DFT results

Crystal & Space group & Case & Theory & Result \\
\hline
γ-molybdenum monocarbide & P-6m2, #187 & Ru substituting for Mo, sublattice concentration 1/18 & GGA-PBEsol & density of states within about 0.4 eV of the Fermi level 0.210 states/eV per atom \\
calcium ruthenium nickel germanide (Ca$_2$RuNiGe$_2$) & P-4m2, #115 & Co substituting for Ru, sublattice concentration 1/4 & r2SCAN+rVV10 & density of states within about 0.4 eV of the Fermi level 0.562 states/eV per atom; spin polarisation near the Fermi level 5.32 %; net spin moment of the cell 1.98 μB; largest spin moment on one atom 1.504 μB \\
intermetallic SrAg$_6$In$_4$ & P3, #143 & Tl substituting for In (11-fold site), sublattice concentration 1/12 & r²SCAN & density of states within about 0.4 eV of the Fermi level 0.373 states/eV per atom \\
Ga$_3$BAs$_4$ & P3m1, #156 & neutral vacancy on the As sublattice (site 3 of 4), periodic cell with 32 atoms & r²SCAN & density of states within about 0.4 eV of the Fermi level 0.088 states/eV per atom \\
intermetallic Sc$_2$NiIn & P4/mmm, #123 & - & HSE & density of states within about 0.4 eV of the Fermi level 0.419 states/eV per atom \\
intermetallic Fe$_5$Pt$_4$Ni & Pmmm, #47 & - & HISS & density of states within about 0.4 eV of the Fermi level 0.361 states/eV per atom; spin polarisation near the Fermi level -44.69 %; largest spin moment on one atom 3.434 μB \\
intermetallic TaW$_2$ & P2$_1$/m, #11 & - & r²SCAN & density of states within about 0.4 eV of the Fermi level 0.461 states/eV per atom; shear modulus (Hill average) 127.1 GPa; Young's modulus (Hill average) 330.8 GPa; Poisson's ratio (Hill average) 0.302; longitudinal speed of sound in a polycrystal 4.930 km/s; transverse speed of sound in a polycrystal 2.627 km/s \\
La$_2$Ni$_2$GeAs & P-6m2, #187 & neutral antisite Ge on the As sublattice, periodic cell with 24 atoms & HSEsol & density of states within about 0.4 eV of the Fermi level 0.487 states/eV per atom \\